DFT results

KCu3O2 in P-3m1 by HSE06 → theoretical density 3.639 g/cm³, nearest-neighbor distance averaged over all atoms 2.090 angstrom, cell length a 5.217 angstrom
rhombohedral AlS (aluminum sulfide) in R$\bar{3}$m by r2SCAN+D3(BJ) → theoretical density 2.260 g/cm³, nearest-neighbor distance averaged over all atoms 2.306 angstrom, cell length a 3.563 angstrom, lattice parameter c 23.67 angstrom, ⟨d$_{NN}$⟩ (S site, 3-fold coordination) 2.306 angstrom
TiCu2Sn in I4/mmm by PBEsol → theoretical density 8.139 g/cm³, nearest-neighbor distance averaged over all atoms 2.722 angstrom, cell length a 4.071 angstrom, lattice parameter c 7.229 angstrom, ⟨d$_{NN}$⟩ (Cu site, 12-fold coordination) 2.774 angstrom
tetragonal ScZr$_{2}$Zn intermetallic in I$\bar{4}$m2 by r2SCAN → theoretical density 5.908 g/cm³, nearest-neighbor distance averaged over all atoms 3.030 angstrom, cell length a 4.285 angstrom, lattice parameter c 8.964 angstrom, ⟨d$_{NN}$⟩ (Zn site, 12-fold coordination) 3.077 angstrom
tetragonal RbLiCdSe$_{2}$ (rubidium lithium cadmium selenide) in I$\bar{4}$m2 by r2SCAN → theoretical density 4.432 g/cm³, nearest-neighbor distance averaged over all atoms 2.872 angstrom, cell length a 4.343 angstrom, lattice parameter c 14.41 angstrom, ⟨d$_{NN}$⟩ (Se site, 4-fold coordination) 2.666 angstrom
tetragonal ordered AlAs$_{0.5}$Sb$_{0.5}$ in P$\bar{4}$m2 by PBEsol → theoretical density 4.000 g/cm³, nearest-neighbor distance averaged over all atoms 2.535 angstrom, cell length a 4.190 angstrom, lattice parameter c 5.926 angstrom, ⟨d$_{NN}$⟩ (Al site, 4-fold coordination) 2.568 angstrom
zinc blende BP, -1% (110) biaxial strain by r2SCAN → theoretical density 3.035 g/cm³, nearest-neighbor distance averaged over all atoms 1.946 angstrom, smallest first-neighbour distance of phosphorus 1.946 angstrom, largest P–ligand distance in the first coordination shell 1.956 angstrom, strain component in the direction normal to (110) 0.237 %; vs lab value: unstrained BP (F-43m): density = 2.9 g/cm³
cubic C in Fd$\bar{3}$m, -2.4% (110) biaxial strain by r2SCAN → theoretical density 3.689 g/cm³, nearest-neighbor distance averaged over all atoms 1.508 angstrom, smallest first-neighbour distance of carbon 1.508 angstrom, largest C–ligand distance in the first coordination shell 1.532 angstrom, strain component in the direction normal to (110) 0.354 %; vs lab value: unstrained C (diamond, Fd-3m): density = 3.51 g/cm³ (type IIa)
SrLaRu2Sn2 in P4mm by r2SCAN → theoretical density 7.146 g/cm³, nearest-neighbor distance averaged over all atoms 2.845 angstrom, cell length a 4.626 angstrom, lattice parameter c 7.233 angstrom, ⟨d$_{NN}$⟩ (Sr site, 10-fold coordination) 3.379 angstrom
AuCu4Ag in F-43m by r2SCAN → theoretical density 11.46 g/cm³, nearest-neighbor distance averaged over all atoms 2.568 angstrom, cell length a 6.867 angstrom, ⟨d$_{NN}$⟩ (Ag site, 16-fold coordination) 2.879 angstrom
trigonal TaTi$_{3}$C$_{2}$ (tantalum titanium carbide) in P$\bar{3}$m1 by r2SCAN → theoretical density 7.271 g/cm³, nearest-neighbor distance averaged over all atoms 2.131 angstrom, cell length a 6.127 angstrom, lattice parameter c 4.897 angstrom, mean Ti–neighbor distance (3 nearest neighbors) 2.132 angstrom, mean Ta–neighbor distance (3 nearest neighbors) 2.149 angstrom
rhombohedral In$_{5}$B$_{2}$NSb$_{6}$ in R3m by r2SCAN → theoretical density 5.727 g/cm³, nearest-neighbor distance averaged over all atoms 2.456 angstrom, cell length a 4.252 angstrom, lattice parameter c 74.46 angstrom, mean radius of the first coordination shell around the nitrogen site 1.436 angstrom
monoclinic SrGa$_{2}$O$_{4}$ (strontium gallium oxide) in P2$_{1}$ by r2SCAN → theoretical density 4.775 g/cm³, nearest-neighbor distance averaged over all atoms 1.931 angstrom, cell length a 5.317 angstrom, b lattice parameter 8.984 angstrom, lattice parameter c 8.495 angstrom, interaxial angle β in the conventional cell 93.76 deg
trigonal Ag$_{2}$Ga$_{3}$ intermetallic in P$\bar{3}$m1 by r2SCAN → theoretical density 7.550 g/cm³, nearest-neighbor distance averaged over all atoms 2.648 angstrom, cell length a 4.418 angstrom, lattice parameter c 5.528 angstrom, mean radius of the first coordination shell around the gallium site 2.902 angstrom
tetragonal Cs$_{2}$ZnH$_{4}$ (cesium zinc hydride) in I4/mmm by r2SCAN → theoretical density 4.322 g/cm³, nearest-neighbor distance averaged over all atoms 2.171 angstrom, cell length a 4.231 angstrom, lattice parameter c 14.39 angstrom, ⟨d$_{NN}$⟩ (Zn site, 6-fold coordination) 1.976 angstrom
tetragonal MoCu$_{6}$Al intermetallic in P4/mmm by r2SCAN → theoretical density 8.373 g/cm³, nearest-neighbor distance averaged over all atoms 2.535 angstrom, cell length a 4.229 angstrom, lattice parameter c 5.590 angstrom, ⟨d$_{NN}$⟩ (Cu site, 12-fold coordination) 2.654 angstrom